Computed values

Task: estimate the PBE result for a neutral Mg-on-Ga antisite (4-fold site) in Mg2Ga3AlO8 [Cm] (28-atom cell, from the pure elements).
Answer: formation energy E_f 0.19 eV

Q: What does r2SCAN+D3(BJ) give for the V(S)⁰ defect (site 4 of 10) in Hf₂ZrNb₂S₁₀ [No. 1] (pure-element reservoirs, 30-atom supercell)?
A: The formation energy E_f is 2.87 eV.

Task: estimate the SevenNet-0 (machine-learned potential) result for the V(Nb)⁰ defect in TiNb₂MoN₄ [No. 187] (pure-element reservoirs, 32-atom supercell).
Answer: formation energy E_f 2.17 eV

Task: estimate the PBE result for the V(Ti)⁰ defect in TiNbSi₄ [No. 22] (pure-element reservoirs, 36-atom supercell) (remark: doubtful: it includes the strain energy of another functional's geometry).
Answer: formation energy E_f 3.86 eV